DFT results

PBE predicts that a silicon dopant on a gallium site in gallium phosphide (GaP) (substituted fraction x = 1/16) has a lattice parameter a of 5.496 Å, a doped-site bond distance d_avg, averaged over the 4 nearest neighbours of 2.300 Å and a ΔV_atom/V_atom of -0.413 %.